Simulation summary

DFT-r2SCAN gives VMoPd₈ in P4/m (on the lattice of VMoNi8) a DOS near E_F (about ±0.2 eV) of 0.635 states/eV per atom, a Voigt–Reuss–Hill shear modulus of 215.9 GPa, a VRH Young's modulus of 589.6 GPa, an elastic constant C11 of 966.0 GPa, an elastic constant C12 of 560.1 GPa and an elastic constant C13 of 657.5 GPa.
r2SCAN+rVV10 predicts that CrRh5 in P4/mmm (-1.2% uniaxial strain along [100]) has a DOS near E_F (about ±0.2 eV) of 1.078 states/eV per atom.
AM05 gives Ba2Pt2Pd2P3 in I-4m2 a DOS near E_F (about ±0.2 eV) of 0.442 states/eV per atom.
SCAN+rVV10 predicts that CdAsP in C2 (at 2 GPa) has a DOS near E_F (about ±0.2 eV) of 0.288 states/eV per atom.
DFT-PBEsol predicts that tungsten monophosphide in Fm3̄m has a DOS near E_F (about ±0.2 eV) of 1.013 states/eV per atom, an average Fermi velocity of 5.673 10⁵ m/s and an E − E(Pnma) of 803.8 meV per atom.
DFT-PBEsol predicts that Zr₄Ti₂NbBi in Amm2 has a DOS near E_F (about ±0.2 eV) of 1.145 states/eV per atom.
DFT-PBEsol predicts that Cu₄Al₃ in Immm has a DOS near E_F (about ±0.2 eV) of 0.177 states/eV per atom.
LDA+U predicts that vanadium(IV) oxide in Pnnm (on the lattice of MnO2) has a DOS near E_F (about ±0.2 eV) of 0.102 states/eV per atom, a spin polarisation of the electronic states near the Fermi level of 100 % and a maximum local spin moment of 1.043 μ_B.
DFT-PBEsol gives YPd₅Se in P4/mmm (+1.5% uniaxial strain along [001]) a DOS near E_F (about ±0.2 eV) of 0.447 states/eV per atom, a strain energy of 0.822 meV per atom and a uniaxial normal stress (compression negative) of 1.293 GPa.
DFT-r2SCAN gives Hf₄Co₂Cu in R3̄m (+1.2% uniaxial strain along [0001]) a DOS near E_F (about ±0.2 eV) of 0.881 states/eV per atom, a strain energy of 0.765 meV per atom and a uniaxial normal stress (compression negative) of 1.155 GPa.
WC predicts that Ge₄SiC₅ in Cm (+0.5% uniaxial strain along [010]) (remark: doubtful) has a DOS near E_F (about ±0.2 eV) of 0.112 states/eV per atom.
LAK gives Zr₃B₄ in Immm a DOS near E_F (about ±0.2 eV) of 0.420 states/eV per atom.
DFT-r2SCAN gives Na₂WBr₆ in Fm3̄m a DOS near E_F (about ±0.2 eV) of 1.024 states/eV per atom.
DFT-PBEsol predicts that GdNiIn₂ in Cmcm has a DOS near E_F (about ±0.2 eV) of 0.545 states/eV per atom, a spin polarisation of the electronic states near the Fermi level of -24.17 % and a maximum local spin moment of 6.849 μ_B.
HISS gives LuNb₂Al₄ in I4/mmm a DOS near E_F (about ±0.2 eV) of 0.283 states/eV per atom.
MVS gives Ti₂V₂CN₃ in Cmmm a DOS near E_F (about ±0.2 eV) of 0.488 states/eV per atom.
DFT-PBEsol predicts that In₂AlSb₃ in I4/mmm (+1.5% uniaxial strain along [110]) has a DOS near E_F (about ±0.2 eV) of 0.586 states/eV per atom, a strain energy of 1.916 meV per atom and a uniaxial normal stress (compression negative) of 1.469 GPa.
DFT-r2SCAN gives RbAuF4 in P4/mmm (at 2.5 GPa) a DOS near E_F (about ±0.2 eV) of 0.151 states/eV per atom.
DFT-PBEsol predicts that Ca₂NiN₂ in C2/m (+1% uniaxial strain along [010], other dimensions held) has a DOS near E_F (about ±0.2 eV) of 0.398 states/eV per atom, a strain energy of 0.890 meV per atom and a uniaxial normal stress (compression negative) of 1.953 GPa.
r2SCAN+SOC predicts that BaRh3Sn2 in P6/mmm (-2% biaxial strain in the (11-20) plane) (remark: doubtful) has a DOS near E_F (about ±0.2 eV) of 0.304 states/eV per atom and a strain energy of 12.96 meV per atom.
SCAN+rVV10 predicts that YAg₂Ga₂ in I4/mmm (at 10 GPa) has a DOS near E_F (about ±0.2 eV) of 0.469 states/eV per atom.
DFT (LDA) gives BaMoCl₆ in R3̄ a DOS near E_F (about ±0.2 eV) of 0.730 states/eV per atom, a spin polarisation of the electronic states near the Fermi level of 100 % and a maximum local spin moment of 1.507 μ_B.
DFT-HSE06 gives Ba2CoCuN in P4/mmm a DOS near E_F (about ±0.2 eV) of 0.411 states/eV per atom, a Voigt–Reuss–Hill shear modulus of 30.02 GPa, a VRH Young's modulus of 77.14 GPa, an elastic constant C11 of 103.3 GPa, an elastic constant C12 of 24.32 GPa and an elastic constant C13 of 18.01 GPa.
SCAN gives Zr₂Ge in P4/nmm a DOS near E_F (about ±0.2 eV) of 0.641 states/eV per atom.
DFT-PBEsol gives monoclinic barium bismuth oxide in C2/m (-1.5% uniaxial strain along [001]) a DOS near E_F (about ±0.2 eV) of 0.058 states/eV per atom, a strain energy of 1.737 meV per atom and a uniaxial normal stress (compression negative) of -2.249 GPa.
DFT-HSE06 predicts that SrMg₂Cd₂ in I4/mmm has a DOS near E_F (about ±0.2 eV) of 0.520 states/eV per atom, an elastic constant C11 of 26.61 GPa, an elastic constant C12 of 38.98 GPa, an elastic constant C13 of 28.32 GPa, an elastic constant C33 of 54.54 GPa and an elastic constant C44 of 23.18 GPa.
DFT-PBEsol predicts that CaFeO2 in P4/mmm has a DOS near E_F (about ±0.2 eV) of 0.456 states/eV per atom, an average Fermi velocity of 3.769 10⁵ m/s, a spin polarisation of the electronic states near the Fermi level of -56.82 % and a maximum local spin moment of 2.558 μ_B.
DFT-PBEsol gives AuAlO₂ in I4̄2d (on the lattice of AgAlO2) a DOS near E_F (about ±0.2 eV) of 0.437 states/eV per atom.
DFT-PBEsol gives BaAs in P6₃/mmc a DOS near E_F (about ±0.2 eV) of 0.679 states/eV per atom and an average Fermi velocity of 3.255 10⁵ m/s.
DFT-PBEsol predicts that Y₂Ir₄InGe₃ in P4̄m2 has a DOS near E_F (about ±0.2 eV) of 0.566 states/eV per atom.
DFT-PBEsol gives nickelous oxide in I4/m a DOS near E_F (about ±0.2 eV) of 0.798 states/eV per atom.
optB88-vdW gives SrAg3 in Pmmn a DOS near E_F (about ±0.2 eV) of 0.374 states/eV per atom.